Computed values

Calculations on polar orthorhombic (Pca21) HfO2 with Ba on 3.12% of the cation sites and Ta on 6.25% of the cation sites (stress-free, one quasi-random Hf29Ta2BaO64 cell, uniform polarization reversal through the tetragonal structure) with HSE06 on r²SCAN+rVV10 geometries (remark: not checked against measurements) yield a ΔEsw (switching barrier) of 64.0 meV per formula unit.
With HSE, we obtain for the complex formed by a Zn-on-Ga substitution and the Ga vacancy (Zn_{Ga}–V_{Ga}) in gallium arsenide (GaAs) (spin state with total moment 0 μB for defect charge -2 and 1 μB for defect charge -3) (remark: the same atoms are lower as another defect; the spin is unsure; the pair isn't bound at some charges) an offset ΔQ of the potential energy curve minima for charge states -2 and -3 of 9.85 amu^½ Å and a largest atom displacement on changing charge state, -2/-3 of 0.87 angstrom.